Calculated properties

[r2SCAN meta-GGA] Mg2ZnSeS2 in #36: F_vib(50 K) = 40 meV per atom, F_vib(100 K) = 37 meV per atom, F_vib(200 K) = 21 meV per atom, F_vib(298 K) = -4 meV per atom, F_vib(600 K) = -123 meV per atom, F_vib(1000 K) = -340 meV per atom
[r2SCAN meta-GGA] BaZn(CN2)2 in #61: F_vib(50 K) = 99 meV per atom, F_vib(100 K) = 96 meV per atom, F_vib(200 K) = 85 meV per atom, F_vib(298 K) = 66 meV per atom, F_vib(600 K) = -22 meV per atom, F_vib(1000 K) = -190 meV per atom